Computed values

## Fr₂I₅Na₃ (C2/m), Ag_Na center (6-fold site), 1 in 9
r2SCAN meta-GGA results
calculated max. energy gap near EF: 3.262 eV
calculated ε(lowest unoccupied) − ε(highest occupied): 3.262 eV

## (1 0 0)-oriented Mo₄NbW₂ surface (Fmmm), 4.7 Å film
r2SCAN meta-GGA results
work function φ: 3.9 eV

## Ga₂In₃Mg₄ (C2/m), In_Mg[0] center (next to 1 Ga, 7 In and 4 Mg), 36-atom cell, from the pure elements
MACE-MPA-0 (machine-learned potential) results
defect formation enthalpy ΔHf: 0.2 eV

## (1 1 0)-oriented Ca₃Ge₂La surface (Pmc2₁), 8.5 Å film
DFT (PBEsol) results
ionisation energy: 3.3 eV

## (1 1 1)-oriented F₆OsRb₂ surface (Fm-3m), 14.9 Å film
HSE06 hybrid DFT results
magnetization M: 0.2 μ_B/atom

## CuGaIrV, (110)-oriented film, about 10 Å thick, with Ag for the outermost Cu
DFT (PBEsol) results
mean nearest-neighbour (NN) spacing: 2.493 Å
thickness between the outermost atoms: 9.816 Å
nearest-neighbor distance between a substituted site and the rest of the film: 2.659 Å

## Cd₅S₄Te₂Zn (P3m1), V_S[0] center (site 3 of 4), 36-atom cell, from the pure elements
r2SCAN meta-GGA results
defect formation enthalpy ΔHf: 3.5 eV

## A15 SiTa₃ (Pm-3n)
MS1 results
formation energy per atom: -0.2 eV/atom
experiment: SiTa3 (P42/n): formation enthalpy = -154 kJ/mol, or -0.399 eV/atom (298 K)

## Ca2Pt3NiSi4 (P-4m2)
AM05 results
density of states within about 0.4 eV of the Fermi energy: 0.475 states/eV per atom

## CNbSnV (P-3m1)
DFT (PBEsol) results
density of states within about 0.4 eV of the Fermi energy: 0.632 states/eV per atom

## IrLa₈Pt₅ (I-4), Pt_La[0] center (next to 3 Pt), 28-atom cell
HISS results
density of states within about 0.4 eV of the Fermi energy: 0.556 states/eV per atom

## Ni₂Pd₂Pt₃ (Fmm2)
DFT (PBEsol) results
magnetization M: 0.3 μ_B/atom